Calculated properties

AlMe2Cl adsorbed on α-cristobalite SiO2(101) with 4.9 single silanols per nm², coverage 0.61 per nm², intact; RPA+rSE@PBEsol//r2SCAN+rVV10 (remark: not checked against measurements; counts from the monomer, though the vapour can be largely dimers); adsorption energy, defined as E(adsorbate/surface) − E(surface) − E(free adsorbate): -1.35 eV